Calculations on InZnZrHf (I4/mmm, #139) (at 15 GPa) with GGA-PBEsol yield a softest optical mode frequency at q = 0 (negative if unstable) of 89.58 cm-1. With revTPSS, we obtain for InSc2YN4 (Cmmm, #65) an electron effective mass of 0.29 m0. Calculations on MgYScHfO6 (R3) (-1.2% biaxial strain in the (0001) plane) with r²SCAN yield a softest optical mode frequency at q = 0 (negative if unstable) of 148.8 cm-1, a one-third of the trace of the high-frequency dielectric tensor of 3.974, a polarization-averaged long-wavelength refractive index of 1.994 and a ne − no of -0.031. With r²SCAN+D3(BJ), we obtain for Zn2Hg3Te5 (I-4m2, #119) (+2.4% uniaxial strain along [001]) a calculated direct gap Eg,dir of 0.241 eV. With GGA-PBEsol, we obtain for AlGa3In2P6 (P-4m2, #115) a calculated energy band gap of 1.2 eV. With SevenNet-l3i5 (machine-learned potential), we obtain for ZnMgCsBO3Br2 (R3, #146) a compression modulus of 25 GPa. With GGA-PBEsol, we obtain for MoMgSrBaO6 (F-43m, #216) an E_f of -2.7 eV per atom. Calculations on AuSbF6 (R-3, #148) with GGA-PBEsol yield an E_f of -1.7 eV per atom. With r²SCAN, we obtain for SnCr2MgO6 (R3, #146) a softest optical mode frequency at q = 0 (negative if unstable) of 202.2 cm-1. Calculations on HfV2WN4 (Pmm2) with PBEsol+DMFT yield a max. long-lived d moment (PM state) of 0.350 Bohr magnetons, a maximum equal-time d-shell moment of 1.711 Bohr magnetons and a ratio of the quasiparticle effective mass to the band mass of 1.357. Calculations on SnCdLi2Se2Te2 (C2, #5) with B3PW91 yield a calculated direct gap Eg,dir of 2.130 eV. With PBEsol on HSE06 bands + SOC, we obtain for GaNaAsH (P3m1, #156) an electron mobility averaged over all directions at 300 K of 164.7 cm2/V·s, an electron mobility (⊥ c, 300 K) of 198.1 cm2/V·s, a mobility of electrons parallel to the c axis at T = 300 K of 97.73 cm2/V·s, a hole mobility at 300 K averaged over x, y and z of 94.01 cm2/V·s, a 300 K ab-plane hole mobility μh of 139.6 cm2/V·s and a μh,c (300 K) of 2.763 cm2/V·s.